Simulation summary

Compound  Space group  Functional  Result
Sc₆Zn₇  #166  r2SCAN  calculated density 5.128 g/cc; avg. NN distance rNN 2.792 Å; unit cell dimension a 5.312 Å; c-axis lattice parameter 28.92 Å; first-shell ⟨d⟩ at the Sc site 3.148 Å
Y₄SbTe₃  #65  r2SCAN  calculated density 6.046 g/cc; avg. NN distance rNN 3.056 Å; unit cell dimension a 8.747 Å; unit-cell parameter b 12.37 Å; c-axis lattice parameter 4.369 Å; avg. NN distance at the Sb site (6 neighbors) 3.024 Å